Q: What does r2SCAN give for tetragonal BaZn$_2$AsSb(100) [P4/nmm] (t$_{film}$ = 9.7 Å)?
A: The mean distance to the nearest neighbour is 2.786 Å, the distance between the film's outermost nuclei is 7.545 Å and the shortest distance between two atoms is 2.557 Å.

Q: What does LDA give for orthorhombic TiTaMo$_2$(001) [Cmcm] (t$_{film}$ = 9.0 Å)?
A: The density of states within about 0.2 eV of the Fermi level is 1.011 states/eV per atom.

Task: estimate the r2SCAN+D3(BJ) result for Au substituting for Zr in monoclinic ZrO2 [P21/c] (1 in 8).
Answer: substitution energy 12.97 eV

Q: What does SOGGA give for orthorhombic Pd$_8$CuGe$_2$(001) [Immm] (t$_{film}$ = 11.5 Å)?
A: The density of states within about 0.2 eV of the Fermi level is 0.575 states/eV per atom.

Q: What does HLE17 give for Heusler TiNi$_2$Ga(110) [Fm-3m] (t$_{film}$ = 8.2 Å)?
A: The density of states within about 0.2 eV of the Fermi level is 0.760 states/eV per atom.

Q: What does HSE06 give for Nb$_\text{Mg}$ in MgSiO$_3$ post-perovskite (1/12 substitution)?
A: The lattice constant a is 2.684 Å, the lattice constant b is 9.229 Å, the lattice constant c is 6.653 Å, the mean distance from the doped site to its 8 nearest neighbours is 2.268 Å and the change in volume per atom is 1.898 %.

Task: estimate the HSE06 result for monoclinic Cd$_4$Sn$_2$Se$_3$S$_5$ [Pm].
Answer: volume 28.3 Å³ per atom

Q: What does r2SCAN+rVV10 give for W$_\text{Sb}$ (site 2 of 2) in rhombohedral GeSb$_2$Te$_4$ [R3m] (1/8 substitution)?
A: The lattice constant a is 4.205 Å, the lattice constant c is 42.63 Å, the mean distance from the doped site to its 6 nearest neighbours is 2.816 Å and the change in volume per atom is -1.374 %.

Q: What does HSE06 give for monoclinic TaV$_5$C$_6$(010) [C2/m] (t$_{film}$ = 13.3 Å)?
A: The computed band gap is 0.00 eV.

Q: What does rVV10 give for monoclinic W$_2$SnS$_5$Te [Cm]?
A: The bulk modulus is 30 GPa.

Q: What does PBEsol+DMFT give for trigonal CoAs$_2$O$_6$(11-20) [P-31m] (t$_{film}$ = 7.2 Å) (remark: not the ground state)?
A: The computed band gap is 2.56 eV.

Task: estimate the r2SCAN result for monoclinic CrPd$_3$Au [C2/c] (remark: not the ground state).
Answer: volume 15.4 Å³ per atom

Q: What does PBEsol give for monoclinic KCl$_2$(010) [C2/m] (t$_{film}$ = 8.7 Å)?
A: The electron affinity is 4.23 eV.

Task: estimate the r2SCAN+rVV10 result for neutral Vac$_\text{Pd}$ (site 3 of 5) in tetragonal MnPd$_{14}$Cu [P4/mmm] (32-site supercell).
Answer: density of states within about 0.4 eV of the Fermi level 1.151 states/eV per atom, spin polarisation near the Fermi level -17.41 %, net spin moment of the cell 16.55 μB and largest spin moment on one atom 4.252 μB

Q: What does PBEsol give for rhombohedral BaRhCu$_2$ [R3m]?
A: The volume is 21.1 Å³ per atom.

Task: estimate the PBEsol result for cubic Ti$_4$Co$_{16}$CuNi$_3$ [P-43m].
Answer: density 8.328 g/cm³, mean distance to the nearest neighbour 2.414 Å, lattice constant a 6.495 Å, mean distance from Cu to its 16 nearest neighbours 2.736 Å and mean distance from Ni to its 16 nearest neighbours 2.717 Å

Task: estimate the LDA result for monoclinic Ga$_8$Al$_3$(100) [C2/m] (t$_{film}$ = 4.3 Å) (remark: doubtful).
Answer: density of states within about 0.2 eV of the Fermi level 0.482 states/eV per atom

Task: estimate the optPBE-vdW result for Ni2CuAl [Pmmm] (remark: without LO-TO splitting).
Answer: highest zone-center phonon 311 cm⁻¹

Q: What does r2SCAN give for tetragonal Y$_2$Pt$_4$Ge$_3$Si [P-4m2]?
A: The density of states within about 0.4 eV of the Fermi level is 0.443 states/eV per atom.

Q: What does HSE06 give for tetragonal CrZn$_6$ [I4/mmm]?
A: The density of states within about 0.4 eV of the Fermi level is 0.291 states/eV per atom and the largest spin moment on one atom is 3.659 μB.

Task: estimate the r2SCAN result for orthorhombic ordered Ta$_{0.5}$Nb$_{0.5}$Au$_2$ [Cmmm].
Answer: transverse speed of sound in a polycrystal 2.008 km/s and elastic Debye temperature 260.5 K

Q: What does PET-OMat-S (machine-learned potential) give for Ge$_\text{Si}$ in orthorhombic ordered Sn$_{0.5}$Si$_{0.5}$O$_2$ [Cmmm] (1/4 substitution)?
A: The substitution energy is 2.53 eV.

Q: What does PET-OMAD-S (machine-learned potential) give for In5AlAs3PSb2 [Pm]?
A: The shear modulus (Hill average) is 24.20 GPa, the Young's modulus (Hill average) is 62.77 GPa, the highest zone-centre vibration of the computed cell is 341.1 cm⁻¹, the energy of mixing from In5AlP4Sb2 and In5AlAs4Sb2 in the Pm structure is 0.907 meV/atom, the Poisson's ratio (Hill average) is 0.297 and the Vickers hardness (empirical estimate) is 3.654 GPa.

Task: estimate the r2SCAN+rVV10 result for monoclinic TiMo$_2$NbTe$_7$Se [Pm].
Answer: density 6.986 g/cm³, mean distance to the nearest neighbour 2.695 Å, lattice constant a 6.259 Å, lattice constant b 3.593 Å, lattice constant c 13.79 Å and β of the conventional cell 90.02 °